First-principles data

Q: What does HSE06 hybrid DFT give for Bi2O2Se (P-3)?
A: The theoretical minimum direct energy gap is 2.39 eV.

Q: What does HSEsol give for Na4AgAuP2 (C2/m)?
A: The theoretical minimum direct energy gap is 0.98 eV, the theoretical fundamental gap including spin–orbit effects is 0.86 eV, the mass density is 4.52 g/cm^3 and the energy relative to the most stable decomposition products is -5 meV/atom.

Task: estimate the HSE06 hybrid DFT result for KPb2I5 (I4/mcm).
Answer: theoretical minimum direct energy gap 2.66 eV

Task: estimate the HSE06 hybrid DFT result for YScCl3 (C2/m).
Answer: theoretical minimum direct energy gap 1.29 eV